When Al2WNb3C2 (P3m1, No. 156) is calculated with vdW-DF-cx, the average DOS within approximately ±0.2 eV of the Fermi level is 0.375 states/eV per atom. When Sn2TiY3N2 (P3m1, No. 156) is calculated with r2SCAN+SOC, the average DOS within approximately ±0.2 eV of the Fermi level is 0.437 states/eV per atom.